DFT results

Q: What does r²SCAN+rVV10 give for the reaction Ru(EtCp)2 → C14H17Ru* + H* (by C-H scission, on the surface's metal atoms; Ru(EtCp)2 = bis(ethylcyclopentadienyl)ruthenium) at a full inhibitor layer of (dimethylamino)dimethyl(octyl)silane (bound by SiMe2(nOct)(NMe2) → SiC12H28N* + ½ H2; 1.1 per nm²) on clean TiN (100) facet (1.78 nm² periodic slab model) (remark: not checked against measurements; its electronic state is in doubt)?
A: The activation barrier (from the adsorbed state) is 1.80 eV.

Task: estimate the transition-state theory on HSE06-D3(BJ)//r²SCAN+rVV10 result for bis(ethylcyclopentadienyl)ruthenium adsorbed on a full inhibitor layer of pinacolborane (bound by HBpin + H* → BC6H12O2* + H2; 1.7 per nm²) on a-Si3N4 slab terminated by NH2 (4.3 nm⁻²) and NH (4.3 nm⁻²) (10 Pa gas pressure, 1.16 nm² cell) (remark: not checked against measurements; one patch of a glass that a learned potential made; the slab has a lower form; with estimated vibrations).
Answer: log10 of the equilibrium fractional coverage by the intact molecule, ignoring reactions (250 °C) -7.7